Simulation summary

Within transition-state theory on PBEsol with r2SCAN+rVV10's prefactor, a single Mo adatom on Pt(111) under 3% of biaxial compression (remark: not checked against measurements; functionals disagree on its spin) is found to have a per-path rate constant for hopping in the lowest-barrier direction at 25 °C of 1e+10 s⁻¹, a per-path rate constant for hopping in the lowest-barrier direction at 100 °C of 3.1e+10 s⁻¹ and a per-path rate constant for hopping in the lowest-barrier direction at 250 °C of 1.1e+11 s⁻¹.